Computed values

formula; system; theory; remark; result
the aqueous cleavage of the Si-O bond of SiF3-OSiH3 (a cluster model of SiO2) by OH⁻; 2 further explicit waters, etchant at 1 mol/L, associative path; DLPNO-CCSD(T)/CBS//B3LYP-D4 plus ωB97M-V/SMD solvation; "this method missed its lab check; the change with temperature is unreliable"; log10 of the Eyring rate constant per bond (s⁻¹) at 80 °C and 1 M etchant -0.1
V_Si near the Si4O5N2/Si(001) interface; 5.1 Å past interface 1 into silicon, position bonded to 4 Si, electron chemical potential at the Si VBM, atomic chemical potential from Si; DFT (r2SCAN); "one site in one model; a nearby site is lower; a lower state of another sort isn't counted; not checked against measurements"; formation energy (q = 0) 2.46 eV
H adatom on Ni-terminated δ-Ni2Si(100) (b < a < c setting) with 6.7 I nm⁻² preadsorbed; 1.05 nm² surface supercell; optB88-vdW//rev-vdW-DF2; the same calculation in rev-vdW-DF2 missed its lab check on clean surfaces; "formation energy with H2(g) as the reference state -0.13 eV; change in adsorption energy relative to the clean surface (positive = weaker binding) 0.08 eV"
2H-MoS2 (P63/mmc) substitutionally doped with germanium to 7.7×10²⁰ cm⁻³ (2.08% of the sulfur sites); layered bulk crystal, periodic neutral dopants, pristine r2SCAN+rVV10 cell, no SOC; HSE06 on r2SCAN+rVV10 geometries; "not checked against measurements; the valence band edge is ill-defined"; "computed mean energy of the in-gap impurity band above the valence band maximum 0.40 eV; computed onset of the in-gap impurity band (VBM set to zero) 0.36 eV; computed in-gap impurity band maximum above the valence band edge 0.56 eV; in-gap impurity band filling 0.0 %; percentage germanium character of the dopant-induced band in the gap 28 %; projection of the in-gap impurity band onto the atoms adjacent to Ge 23 %"